Calculated properties

* ilmenite-type LiNbO3 in R-3, (0001) surface, 14.2 Å thick layer: DFT-PBEsol electron affinity 2.8 eV [observed: LiNbO3 (R3c): electron affinity 1.5 eV]
* ordered In0.8Al0.2As in R3m, (11-20) surface, 8.5 Å thick layer: PBEsol+D3(BJ) electron affinity 3.9 eV
* Cl1 Li4 N1 in R-3m, (11-20) surface, 5.4 Å thick layer: DFT-r2SCAN electron affinity 1.3 eV
* Hg1 Mn1 Se1 Te1 in P3m1, (11-20) surface, 8.8 Å thick layer: DFT-HSE06 (remark: not the ground state; doubtful: this k-mesh is coarse for a metal) electron affinity 4.2 eV
* Na1 Sb1 in P21/c, (001) surface, 11.0 Å thick layer: DFT (LDA) electron affinity 2.9 eV
* ordered Zr0.5Ti0.5O2 in Pmc21, (110) surface, 7.2 Å thick layer: DFT-PBE electron affinity 4.0 eV
* B2 N1 P1 in R3m, (11-20) surface, 8.7 Å thick layer: revPBE electron affinity 4.5 eV
* C1 Ge1 Si2 in Pmn21, (110) surface, 12.7 Å thick layer: vdW-DF-C09 electron affinity 4.5 eV
* Cd1 F4 Sr1 in R-3m, (11-20) surface, 5.9 Å thick layer: DFT (LDA) electron affinity 2.6 eV
* Hf6 S1 Se10 Te1, sheet: DFT-HSE06 electron affinity 4.8 eV
* Ca2 O4 Pb1 in Pbam, (010) surface, 4.9 Å thick layer: DFT-PBE electron affinity 2.8 eV
* GaAl3N4 in Pmn21, (100) surface, 4.7 Å film: DFT-PBE electron affinity 3.6 eV
* Lu1 Na1 S1 Se1 in I41md, (100) surface, 11.2 Å thick layer: HSE06@PBE electron affinity 2.5 eV
* hawleyite (CdS), (110) surface, 6.2 Å thick layer: DFT-PBEsol electron affinity 4.1 eV [observed: CdS (P63mc): electron affinity 4.5 eV (approximate value)]
* Al2 In1 Sb3 in Imm2, (010) surface, 20.2 Å thick layer: HSE06@PBE electron affinity 3.8 eV
* H-LaBO3, (010) surface, 5.1 Å thick layer: DFT-r2SCAN electron affinity 2.7 eV